Calculated properties

| compound | system | method | remark | result |
|---|---|---|---|---|
| amorphous HfO2 with 6.7 OH per nm² | reaction [C4H9N]H* + HfCp(NMe2)3 → [C4H9N]Hf(C5H5)(NMe2)2* + HNMe2 (HfCp(NMe2)3 = (cyclopentadienyl)tris(dimethylamido)hafnium) at a full inhibitor layer of butylamine (bound by BuNH2 + OH* → C4H10N* + H2O; 4.2 per nm²), 1.19 nm² cell, gas at 10 Pa | transition-state theory on optB88-vdW//r²SCAN+rVV10 | not checked against measurements; a higher saddle may lie on the way; one patch of a glass that a learned potential made; with estimated vibrations | Arrhenius activation energy of the reaction from the adsorbed state (250 °C) 3.02 eV; log10 of the rate constant of the reaction from the adsorbed state in s⁻¹ (250 °C) -21.0; log10 of the reverse rate constant in s⁻¹ (250 °C) 7.9; log10 of the reaction probability per collision (250 °C) -30.4 |
| a Si dangling bond (backed by two Si and one O) near the interface of SiO2 on Si(001) | 1.2 Å into the Si from interface 1, total charge 0, reaction: Si-H + HF → Si-F + H2 | RPBE | one path at one site in one model; the reactants have a lower arrangement; not checked against measurements | forward barrier 0.86 eV; reaction energy (final less initial state) -1.60 eV |
| one Li atom on free-standing pristine monolayer h-BN, at 4% biaxial tension | - | HSE06+rVV10 on r²SCAN+rVV10 geometries | the same calculation in r2SCAN+rVV10 missed its lab check | binding energy (at its deepest site, against the free atom, positive if bound) 0.15 eV; energy relative to the free atom (at the transition state for passing through) 4.98 eV |
| bare Ru(0001) surface | reaction HfI4 → HfI3* + I*, cell footprint 1.01 nm², gas pressure set to 10 Pa | transition-state theory on optB88-vdW//r²SCAN+rVV10 | r2SCAN+rVV10 missed its lab check on sticking probabilities; other bonds change too; the product can fall back, so it assumes a further step that takes 1 s | log10 of the net rate per site in s⁻¹, ignoring competing reactions (150 °C) 0.1; log10 of the net rate per site in s⁻¹, ignoring competing reactions (250 °C) 0.1; log10 of the net rate per site in s⁻¹, ignoring competing reactions (350 °C) 0.0; log10 of the net rate per site in s⁻¹, ignoring competing reactions (450 °C) -0.1 |
| initially bare rutile TiO2(110), after adsorbing 7.8 HCl per nm² | 1.15 nm² cell | r²SCAN+rVV10 | a rebuilt layer, which a real surface needn't reach; sensitive to the slab's thickness | mean Bader charge before the modification (surface Ti bonded to 1 Cl of the added atoms) 2.33 e; mean Bader charge after the modification (surface Ti bonded to 1 Cl of the added atoms) 2.32 e; mean length of the intact back bonds to O before the modification (surface Ti bonded to 1 Cl of the added atoms) 1.961 Å; mean length of the intact back bonds to O after the modification (surface Ti bonded to 1 Cl of the added atoms) 1.955 Å |
| amorphous gallium zinc oxide with an atomic Ga:Zn ratio of 1:5 | Zn atom (bonded to 4 O at 1.93 to 2.04 Å), no defects, quench #1 | HSE06 on r²SCAN geometries | such values missed their lab check; a learned potential made the glass | quadrupole coupling C_Q of ⁶⁷Zn 21.0 MHz |
| pristine W(110) | Si atom (in SiH; bonded to H, and to 4 W of the surface) of reacted SiH2I2 (split into SiH2 (on W) and 2 × I (on W)), adsorbate coverage of 0.88 per nm² | RPBE ΔSCF on r²SCAN+rVV10 geometries | not checked against measurements; other products may be lower | core-level Si 2p3/2 binding-energy shift (relative to Si bonded to 2 H and 2 I in gaseous SiH2I2, after adding the adsorbate-free surface's work function) -3.68 eV |
| amorphous In-Ga-Zn oxide (In:Ga:Zn = 1:1:4) | O atom (neighbours Zn at 1.95 Å (which has 3 O), Zn at 1.95 Å (4 O), In at 2.17 Å (5 O), In at 2.29 Å (5 O); 3.07 Å from the defect) at an O vacancy holding one H (charge +1; as H on metal; the missing O was bonded to 4 Zn; nearest metals Zn at 1.9 Å, Zn at 2.1 Å, Zn at 2.4 Å, Zn at 2.8 Å and Zn at 2.9 Å) | LAK ΔSCF on r²SCAN geometries | not checked against measurements; a learned potential made the glass; without the cell's charged background, about 0.2 eV higher per unit of positive charge | core-level O 1s binding-energy shift (relative to its element's mean in the defect-free film) 0.76 eV |
| amorphous phase of In-Ga-Zn-O with 2:3:1 cation stoichiometry | Zn atom (neighbours O at 2.01, 2.03, 2.06 and 2.07 Å; H at 1.92 Å; nearest metal In at 3.19 Å; 1.92 Å from the defect) at an O vacancy holding one H (charge 0; as H on metal; the missing O was bonded to 1 In, 1 Ga and 1 Zn; nearest metals In at 1.9 Å, Zn at 2.1 Å, Ga at 2.3 Å, In at 3.3 Å and In at 3.4 Å) | HSE06 on r²SCAN geometries | a learned potential made the glass; it may ionize in a larger cell; this form is never the stable one in HSE06 | net s spin on the atom (in its PAW sphere) 0.005 electrons; net p spin on the atom (in its PAW sphere) 0.006 electrons; net d spin on the atom (in its PAW sphere) 0.007 electrons |
| ion-pair production in the gas phase (e + WCl2Br → WCl2⁺ + Br⁻ + e) | - | PBE0-D3(BJ)//ωB97X-D3(BJ) | not checked against measurements | thermochemical threshold energy at 0 K 8.58 eV |
| gaseous GeCl2(OtBu)⁺ | singlet, cation of: (tert-butoxo)dichlorogermanium | ωB97X-D3(BJ) | the ion is at best metastable | zero-point energy 3.536 eV |
| Ru single atom + V_S(top) in free-standing 1T-TiS2 monolayer | at its most stable site | r²SCAN+rVV10 | a lower state that displaces an atom of the sheet isn't counted | height above the sheet's mid-plane 0.98 Å; Bader charge of Ru 0.23 e; Hirshfeld moment of Ru 0.02 μB; net spin moment 2 μB; shortest Ru-S distance 2.26 Å; shortest Ru-Ti distance 2.31 Å |